DFT results

Na₂PdH₂ (I4/mmm), r2SCAN-relaxed structure by LAK => Fermi velocity averaged over the Fermi surface 4.13 ×10⁵ m/s
SrNb₄O₆ (P4/mmm), r2SCAN-relaxed structure by GGA-PBEsol => Fermi velocity averaged over the Fermi surface 4.98 ×10⁵ m/s
inverse perovskite Sc₃InN, r2SCAN-relaxed structure by r²SCAN => Fermi velocity averaged over the Fermi surface 3.56 ×10⁵ m/s
CsCl-type MgRh, r2SCAN-relaxed structure by HSE => Fermi velocity averaged over the Fermi surface 9.72 ×10⁵ m/s
YRhB₄ (Pbam), r²SCAN meta-GGA geometry, axes labelled b, a, c from longest to shortest by r²SCAN => Fermi velocity averaged over the Fermi surface 4.00 ×10⁵ m/s
YMgCu₄ (F-43m), r2SCAN-relaxed structure by HSE => Fermi velocity averaged over the Fermi surface 7.04 ×10⁵ m/s
Zr2Sb (I4/mmm), r2SCAN structure by r2SCAN+SOC => Fermi velocity averaged over the Fermi surface 4.63 ×10⁵ m/s
Y2C3 (I-43d), r2SCAN structure by r²SCAN => Fermi velocity averaged over the Fermi surface 2.12 ×10⁵ m/s
Pd₈In₂Se (P4/mmm), r2SCAN-relaxed structure by LAK => Fermi velocity averaged over the Fermi surface 5.22 ×10⁵ m/s
Nb3Si (I-4), r2SCAN structure by r²SCAN => Fermi velocity averaged over the Fermi surface 1.75 ×10⁵ m/s
CaAg (Cmcm), r²SCAN geometry, a < c < b setting by r²SCAN => Fermi velocity averaged over the Fermi surface 7.06 ×10⁵ m/s
Pd₁₃Ga₅ (C2/m), r2SCAN-relaxed structure, b < c < a by r²SCAN => Fermi velocity averaged over the Fermi surface 6.04 ×10⁵ m/s
lanthanum ditelluride (Pma2), DFT-r2SCAN optimised structure, b0 < a0 < c0 by LAK (remark: without dispersion, so weakly bound layers or chains may lie too far apart; its Fermi surface is small, so slight doping could change this greatly) => Fermi velocity averaged over the Fermi surface 3.84 ×10⁵ m/s
D022 Al3Hf (I4/mmm), r2SCAN structure by r2SCAN+SOC => Fermi velocity averaged over the Fermi surface 7.76 ×10⁵ m/s
BaAu₂In₂ (Pnma), DFT-r2SCAN optimised structure, b0 < a0 < c0 by r2SCAN+SOC => Fermi velocity averaged over the Fermi surface 4.63 ×10⁵ m/s
Pd₂PbBi (Cm), r²SCAN meta-GGA geometry, axes labelled b, a, c from longest to shortest by LAK => Fermi velocity averaged over the Fermi surface 6.71 ×10⁵ m/s
BaNb₄O₆ (P4/mmm), r2SCAN-relaxed structure by HSE => Fermi velocity averaged over the Fermi surface 6.03 ×10⁵ m/s
NaLuPd₆O₈ (Pm-3), r2SCAN-relaxed structure by LAK (remark: it has a gap, or nearly one, in some functional, so may be no metal) => Fermi velocity averaged over the Fermi surface 1.88 ×10⁵ m/s
Nb₃Sb (Pm-3n), r2SCAN-relaxed structure by r2SCAN+SOC => Fermi velocity averaged over the Fermi surface 3.51 ×10⁵ m/s
PtCd (P4/mmm), r2SCAN-relaxed structure by HSE => Fermi velocity averaged over the Fermi surface 14.2 ×10⁵ m/s
LiCaSn (P-6m2), r2SCAN-relaxed structure by r²SCAN => Fermi velocity averaged over the Fermi surface 4.61 ×10⁵ m/s
Ta₃AlC₂ (P6₃/mmc), r2SCAN-relaxed structure by r2SCAN+SOC => Fermi velocity averaged over the Fermi surface 3.94 ×10⁵ m/s
Lu6Ni2Ga (Immm), r2SCAN structure, axes a < b < c by r²SCAN => Fermi velocity averaged over the Fermi surface 2.28 ×10⁵ m/s
LuPtSi (Pnma), r2SCAN structure, axes b < a < c by GGA-PBEsol => Fermi velocity averaged over the Fermi surface 5.83 ×10⁵ m/s